Calculated properties

SCAN+rVV10 predicts that monoclinic LuNbS₂O₂ (C2, no. 5) (remark: doubtful: it includes the strain energy of another functional's geometry) has an energy of mixing ΔE_mix (reference states: LuNbO₄ and LuNbS₄, both in space group C2/c) of 151.5 meV atom⁻¹.